{"formula": "diamond-cubic germanium", "sg": "Fd-3m, cubic", "xc": "SevenNet-l3i5 (machine-learned potential)", "bulk elastic modulus [GPa]": 60, "expt.": "bulk modulus = 75 GPa (diamond, single crystal, adiabatic)"}